Simulation summary

At the DFT (PBEsol) level, monoclinic CdGa4O8Zn (#12) (remark: doubtful) shows a direction-averaged hole mass mh (harmonic mean) of 1.551 m₀.
At the PET-OMat-S (machine-learned potential) level, rhombohedral As3BGa4Sb2 (#160) shows a lowest optical phonon frequency at Γ (imaginary shown as negative) of 33.67 cm⁻¹.
According to PET-OMat-S (machine-learned potential), trigonal Hg5Mg3S5Te3 (#156) has a cell volume per atom of 29 Å³ per atom.
At the HISS level, rhombohedral ordered Sn2.5Si0.5Pb2 (#160) shows a near-Fermi-level density of states (DOS, window half-width ≈ 0.2 eV) of 0.103 states/eV per atom.
At the HISS level, orthorhombic Al2STe2 (#44) shows an effective mass of electrons of 0.35 m₀.
According to hybrid DFT (HSE06), monoclinic Pb4SSe2Te (#8) (uniaxial [001] strain of -1%) has an a-axis lattice constant of 14.60 angstrom, a b-axis length of 4.395 angstrom, a lattice constant c of 7.524 angstrom, a mass density of 7.996 g cm⁻³, an average nearest-neighbor distance ⟨dNN⟩ of 3.043 angstrom and a min. S–1NN distance of 2.965 angstrom.
At the MS-B86bl level, monoclinic AuNSr6 (#12) (remark: doubtful: it includes the strain energy of another functional's geometry) shows an enthalpy of formation of -0.3 eV atom⁻¹.
According to MACE-MPA-0 (machine-learned potential), triclinic GaIn3O12Sc4 (#2) has an incompressibility of 147 GPa.
According to OFR2, orthorhombic MoSi4Ta2Ti (#25) has an enthalpy of formation of -0.3 eV atom⁻¹.
At the DFT (PBEsol) level, trigonal La4Lu2O9 (#156) shows a lowest optical phonon frequency at Γ (imaginary shown as negative) of 46.73 cm⁻¹, a ⟨ε∞⟩ of 4.830, a lattice thermal conductivity (κxx + κyy + κzz)/3 at room temperature of 2.183 W/mK, an in-plane (⊥ c) lattice thermal conductivity at room temperature of 2.351 W/mK, a c-axis κ_lat at room temperature of 1.846 W/mK and an isotropic average of the lattice thermal conductivity tensor at room temperature in the absence of isotopic disorder of 2.183 W/mK.
At the PET-OMat-S (machine-learned potential) level, cubic C2GaInMn6 (#225) shows a cell volume per atom of 12 Å³ per atom.
At the HSE12s level, monoclinic GeNb2O8Sr (#12) shows a cell volume per atom of 15 Å³ per atom.